First-principles data

## rhombohedral La₂C [R3̄m, rhombohedral]
r²SCAN results
enthalpy of formation: -0.22 eV atom⁻¹

## orthorhombic Zr₃Mn₄Ge₄ [Immm, orthorhombic]
r²SCAN results
width of the energy window where the principal components of Re ε differ in sign: 0.00 eV
chroma C*: 2
color coordinate L*: 74
red–green coordinate a*: 2
CIELAB b*: 1
lowest plasma energy ħω_p over all polarisations: 0.80 eV

## MgHg7O8 [P3m1]
HSE results
net magnetization: 0.00 μB/atom

## tetragonal AgCuZnSiTe₄ [I4̄, tetragonal]
HSE06 with spin-orbit coupling results
E_g (HSE06+SOC): 1.39 eV
HSE06 valence-band split-off energy: 0.755 eV
VB-edge spin splitting Δ_v from HSE06: 10 meV
HSE06 k-linear spin-splitting coefficient at the VBM: 0.37 eV Å
Rashba character of the spin texture around the valence band maximum in HSE06: 0.00 %
fraction of the valence-band-edge spin texture along a single axis (HSE06): 50 %

## Tl2SeBr2Cl4 [I4/m]
HSEsol, of the electrons alone, at long wavelengths results
optical anisotropy Δn: 0.083
refr. index: 2.160

## scheelite SrWO₄ [I4₁/a, tetragonal]
r²SCAN results
ρ: 6.33 g cm⁻³
E_hull (compound itself excluded from the hull): -122 meV/atom
atomisation energy per atom: 6.41 eV atom⁻¹
lab value: density = 6.354 g/cm³ (scheelite)

## orthorhombic Sc₂SeO₆ [P2₁2₁2₁, orthorhombic]
r²SCAN results
compression modulus: 173 GPa

## orthorhombic Li₄Ba₃Bi₄ [Immm, orthorhombic]
r²SCAN results
net magnetization: 0.00 μB/atom

## Na₃Ga₃Te₂O₁₂ garnet
r²SCAN results
calculated Kane energy E_P of the lowest direct interband transition: 0.00 eV

## trirutile NiTa₂O₆
Boltzmann equation in r2SCAN+U results
wave-like tunneling fraction of the lattice thermal conductivity at 300 K from the Boltzmann transport equation with r2SCAN+U: 9.00 %
mean fractional linewidth ⟨Γ/ω⟩ at T = 300 K from the r2SCAN+U phonon Boltzmann equation: 3.00 %

## tetragonal NbMn₂Ni₉ [P4/mmm, tetragonal]
r²SCAN results
ρ: 8.78 g cm⁻³
E_hull (compound itself excluded from the hull): 15 meV/atom
atomisation energy per atom: 4.78 eV atom⁻¹
electronic density of states at the Fermi level N(E_F): 0.52 per eV per atom

## trigonal Sr₅Nb₄O₁₅ [P3̄c1, trigonal]
r2SCANh results
optical dielectric constant: 4.28
min ω_opt(Γ): 41 cm⁻¹
highest Γ-point phonon frequency including LO–TO splitting: 868 cm⁻¹